Simulation summary

methane [I4̄3m, cubic], at a pressure of 1 GPa | r2SCAN+D3(BJ) (remark: without LO-TO splitting) | top optical phonon: 3168 cm⁻¹
Cd3Hg3S4Se2 [P3m1] | Stillinger-Weber (force field) | shear modulus (Hill average): 29.27 GPa | Young's modulus (Hill average): 75.41 GPa | elastic constant C11: 100.6 GPa | elastic constant C12: 39.76 GPa | elastic constant C13: 36.78 GPa | elastic constant C33: 106.1 GPa
Cu1 Rh1 Ta1 Zn1 [I4̄m2, tetragonal] | DFT-PBEsol (remark: without LO-TO splitting) | top optical phonon: 205 cm⁻¹
Cd2 Hg1 S3 Se1 Zn1 [Pm, monoclinic] | DFT (LDA) | volume: 23.3 Å³ per atom
Ba3 Y1 [Pmm2, orthorhombic] | DFT-PBEsol | volume: 46.7 Å³ per atom
Zn3Sc2O6 [R3m] | DFT-PBEsol | mean electron mass: 0.32 electron masses
Mg1 Rh1 Ru1 Si1 [F4̄3m, cubic] | hybrid DFT (HSE06) (remark: doubtful: it includes the strain energy of another functional's geometry) | energy of formation: -0.79 eV per atom
Cs1 H2 O3 P1 S1 [Cm, monoclinic] | MACE-MPA-0 (machine-learned potential) | lowest optical phonon at the zone centre (negative if imaginary): 62.47 cm⁻¹
WPdPt [Cmcm] | DFT (r2SCAN) (remark: without LO-TO splitting) | top optical phonon: 233 cm⁻¹
Na2AlI3 [Immm] | hybrid DFT (HSE06) | computed band gap: 2.45 eV
L12 Ni₃Sn | DFT (LDA) | density of states within about 0.2 eV of the Fermi level: 0.669 states/eV per atom | mean Fermi velocity: 1.610 10⁵ m/s | Drude plasma energy (mean over directions): 1.947 eV | resistivity times mean free path, ρλ (mean over directions): 24.57 10⁻¹⁶ Ω m²
Al3 O6 Y1 [R3, rhombohedral], under uniaxial strain of +2.25% in the [0001] direction | r2SCAN+D3(BJ) (remark: without LO-TO splitting) | top optical phonon: 765 cm⁻¹
Al3BN2P2 [P-4m2] | PET-OMAD-S (machine-learned potential) (remark: without LO-TO splitting) | top optical phonon: 717 cm⁻¹
Au1 Cu1 Pt2 [P4/mmm, tetragonal], in the unit cell of Ni₂AuCu | DFT (LDA) | density of states within about 0.2 eV of the Fermi level: 0.730 states/eV per atom | mean Fermi velocity: 5.054 10⁵ m/s
Al1 Ni3 Y1 Zn1 [P2/m, monoclinic] | DFT (r2SCAN) | computed band gap: 0.00 eV
As1 O5 Ta1 [P4/nmm, tetragonal] | MACE-MPA-0 (machine-learned potential) | bulk modulus: 110 GPa
Co3 Mo2 Ni1 [P6̄m2, hexagonal] | r2SCAN-L | density of states within about 0.2 eV of the Fermi level: 1.028 states/eV per atom | spin polarisation near the Fermi level: -22.72 % | largest spin moment on one atom: 1.409 μB
Ga1 In2 N1 Sb2 [P4̄m2, tetragonal] | DFT-PBEsol | volume: 25.2 Å³ per atom
IrIn6 [P4/mmm] | DFT (r2SCAN) | volume: 24.0 Å³ per atom
Ge1 Mg2 O8 Sn2 [C2, monoclinic] | r2SCAN+D3(BJ)-ATM | volume: 11.6 Å³ per atom
Mo2 Nb1 [Cmmm, orthorhombic] | DFT-PBEsol | density of states within about 0.2 eV of the Fermi level: 0.522 states/eV per atom | shear modulus (Hill average): 105.7 GPa | Young's modulus (Hill average): 277.6 GPa | Drude plasma energy (mean over directions): 7.836 eV | resistivity times mean free path, ρλ (mean over directions): 7.063 10⁻¹⁶ Ω m² | Poisson's ratio (Hill average): 0.313
Au1 Br1 O2 Sr2 [R3̄m, rhombohedral] | RS-DDH | computed smallest direct gap: 4.723 eV
Ni5AuSn2 [Amm2] | DFT-PBEsol | volume: 13.4 Å³ per atom
magnesium orthostannate [Pbam, orthorhombic] | r2SCAN+D3(BJ) | volume: 11.0 Å³ per atom
Mg3CdTeS3 [R3m], -1% uniaxial strain along [11-20] | hybrid DFT (HSE06) | computed smallest direct gap: 2.599 eV
Al1 Fe2 Si2 [P3̄m1, trigonal] | MACE-MPA-0 (machine-learned potential) | lowest optical phonon at the zone centre (negative if imaginary): 162.1 cm⁻¹
Ga4 Pt2 Sc1 Sr1 [Amm2, orthorhombic] | PET-OMat-S (machine-learned potential) | lowest optical phonon at the zone centre (negative if imaginary): 51.70 cm⁻¹
In1 Mg2 Pd1 [P4/mmm, tetragonal] | PET-OMat-S (machine-learned potential) | energy of formation: -0.37 eV per atom
Ti2CuGe [P4/mmm] | DFT-PBEsol | volume: 14.3 Å³ per atom
Ag1 Cu1 N2 O2 Si2 [Pm, monoclinic] | TASK | mean electron mass: 0.43 electron masses
Cd3Hg3S2Se4 [P3m1] | PET-OMat-S (machine-learned potential) (remark: without LO-TO splitting) | top optical phonon: 256 cm⁻¹
chalcopyrite silver indium selenide [I4̄2d, tetragonal] | hybrid DFT (HSE06) | computed smallest direct gap: 0.953 eV [measured: band gap = 1.18 eV]